Simulation summary

reaction N2* → 2 N* on Si-terminated tetragonal WSi2(112) precovered with 14.5 Si per nm², A = 1.24 nm² by rev-vdW-DF2 (remark: this method missed its lab check on clean surfaces' barriers; the surface itself rearranges; the layer rearranges into a lower form than its reference; an adsorbed state may be short-lived; the barrier may be far too high, as the path may not begin at the reactant's lowest pose; the search may have missed a lower arrangement of the layer) -> transition-state energy relative to the adsorbed reactant 1.00 eV